Simulation summary

At the RPA@r2SCAN level, PtPdSi<sub>2</sub> (P4/mmm, #123) (remark: doubtful: it includes the strain energy of another functional's geometry) shows an energy relative to the Fm-3m structure of 14.16 meV/atom.